First-principles data

chalcopyrite copper indium diselenide | PBEsol | E_form: -0.41 eV/atom [experiment: formation enthalpy -200 kJ/mol]
NbCo4Ga (space group F-43m) | r2SCAN | E_form: 0.02 eV/atom
La6N2O2Se3S (space group Cm) | r2SCAN | E_form: -2.60 eV/atom
Cu2PS4 (space group I-42m) | HSE06 (remark: doubtful: it includes the strain energy of another functional's geometry) | E_form: -0.26 eV/atom
InTi2LuC (space group P4/mmm) | SCAN (remark: doubtful: it includes the strain energy of another functional's geometry) | E_form: -0.63 eV/atom
Al3Rh2 (space group P-3m1) | TM | E_form: -0.74 eV/atom
Ga2MgTe4 (space group R-3m) | HSE06+D3(BJ) | E_form: -0.54 eV/atom
LaRu2As2 (space group I4/mmm) | HSE06 | E_form: -0.99 eV/atom